Simulation summary

gallium nitride, Mn at the Ga position (Mn_Ga), charge -1, spin 5/2, about C3v symmetry, nucleus: Ga with 4 N at 1.91 to 1.97 Å, 3.18 Å from the atom with the most spin, mean of 3 alike | PBEsol on HSE06 geometries (remark: the isotropic part lacks core polarization) | isotropic hyperfine parameter a(⁶⁹Ga): 10.5 MHz | ⁶⁹Ga anisotropic hyperfine parameter b (A∥ = a + 2b): 0.64 MHz